Task: estimate the HSE result for the (1 1 0) surface plane of Cd<sub>2</sub>ZnSSe<sub>2</sub> in #36 (18.6 Å thin film).
Answer: E<sub>vac</sub> − E<sub>VBM</sub> 6.10 eV

Q: What does MACE-MPA-0 (machine-learned potential) give for Pd<sub>3</sub>Te in #82?
A: The formation energy is -0.24 eV atom⁻¹.

Task: estimate the r2SCAN+D3(BJ) result for Zr<sub>2</sub>SnS<sub>2</sub>Se<sub>4</sub> in #8.
Answer: V/N 24.7 Å^3/atom

Task: estimate the SevenNet-0 (machine-learned potential) result for the neutral point defect H<sub>i</sub> in HfSnGe<sub>2</sub>O<sub>8</sub> in #44 (vs. pure elements, 36 atoms/cell).
Answer: formation energy 0.24 eV

Task: estimate the r2SCAN+D3(BJ)-ATM result for the point defect S<sub>O</sub> (next to 3 Lu) in La<sub>2</sub>LuScO<sub>6</sub> in #187 (1/24 substitution).
Answer: ΔE<sub>sub</sub> 3.17 eV

Q: What does MACE-MPA-0 (machine-learned potential) give for NiPdGe in P-62m?
A: The K<sub>0</sub> is 147 GPa.

Task: estimate the HSE result for the point defect Nb<sub>Mo</sub> in Mo<sub>6</sub>GaSi in #200 (1/24 substitution).
Answer: D(E) averaged from about 0.4 eV below to about 0.4 eV above E<sub>F</sub> 0.380 states/eV per atom

Task: estimate the r²SCAN result for Se substituting for P (site 1 of 4) in Ga5AlP6 in Pmm2 (1 in 12).
Answer: lattice parameter a 3.871 Å, cell length b 11.82 Å, c-axis lattice parameter 5.393 Å, average distance from the dopant site to its 4 nearest neighbors 2.523 Å and lattice volume change on a per-atom basis 1.296 %

Task: estimate the r²SCAN result for Ag<sub>2</sub>SiSSe<sub>2</sub> in #36.
Answer: formation energy -0.36 eV atom⁻¹

Task: estimate the rev-vdW-DF2 result for the point defect La<sub>Y</sub> in YTaN<sub>2</sub> in #166 (1/7 substitution) (remark: doubtful: it includes the strain energy of another functional's geometry).
Answer: ΔE<sub>sub</sub> 1.43 eV

Q: What does r2SCAN+SOC give for the point defect Cd<sub>Zn</sub> (site 1 of 2) in MgZn<sub>4</sub>O<sub>5</sub> in #71 (1/20 substitution)?
A: The ΔE<sub>sub</sub> is 1.17 eV.

Task: estimate the r²SCAN result for the (1 1 0) surface plane of Pt<sub>2</sub>Ni<sub>8</sub>Ga in #12 (3.5 Å thin film).
Answer: surface energy 2.34 J m-2

Q: What does r²SCAN give for the neutral point defect Si<sub>C</sub> in Ti<sub>4</sub>SiC<sub>2</sub>Sb in #187 (32 atoms/cell)?
A: The D(E) averaged from about 0.4 eV below to about 0.4 eV above E<sub>F</sub> is 0.486 states/eV per atom.

Q: What does MACE-MPA-0 (machine-learned potential) give for Ga substituting for Co in CoAlSi in F-43m (1 in 8)?
A: The ΔE<sub>sub</sub> is 0.87 eV.

Q: What does HISS give for the (010) surface of RbLiCdS2 in C2/m (8.4 Å film)?
A: The electron affinity χ is 2.28 eV.

Task: estimate the GGA-PBEsol result for the neutral point defect Co<sub>Si</sub> in GdCo<sub>2</sub>Si<sub>2</sub> in #139 (vs. pure elements, 40 atoms/cell).
Answer: formation energy 2.42 eV

Q: What does HSE give for the (0 1 0) surface plane of Ni<sub>3</sub>Sn<sub>2</sub>Sb<sub>2</sub> in #8 (6.0 Å thin film)?
A: The E<sub>vac</sub> − E<sub>F</sub> is 4.57 eV.

Q: What does GGA-PBEsol give for Mn<sub>5</sub>Ir in #189?
A: The K<sub>0</sub> is 327 GPa.

Q: What does N12-SX give for W substituting for Ti in NiAs-type TiSe in P63/mmc (1 in 18)?
A: The D(E) averaged from about 0.4 eV below to about 0.4 eV above E<sub>F</sub> is 0.434 states/eV per atom.

Task: estimate the r2SCAN+rVV10 result for LaY3PtCu3 in Pmm2.
Answer: formation energy -0.50 eV atom⁻¹

Task: estimate the SevenNet-l3i5 (machine-learned potential) result for Al substituting for Cd in CdCN2 in R-3m (1 in 8).
Answer: ΔE<sub>sub</sub> -2.48 eV

Task: estimate the HSE result for the (1 1 0) surface plane of Bi<sub>2</sub>Ti<sub>2</sub>O<sub>7</sub> in #12 (16.7 Å thin film).
Answer: E<sub>vac</sub> − E<sub>VBM</sub> 6.89 eV

Task: estimate the PET-OMat-S (machine-learned potential) result for Zr<sub>6</sub>CuTe<sub>2</sub> in #189.
Answer: formation energy -0.49 eV atom⁻¹

Task: estimate the r²SCAN result for BaSrRu<sub>2</sub>O<sub>6</sub> in #121.
Answer: formation energy -2.02 eV atom⁻¹